First-principles data

crystal & space group & system & theory & result \\
\hline
Ta2W2Co2PbSn & I4/mmm & (001) surface & DFT-r2SCAN & workfunction 4.4 eV \\
KAsTeO$_6$ & P$\bar{3}$1c, trigonal & - & DFT-r2SCAN & magnetic moment 0.0 μB/atom \\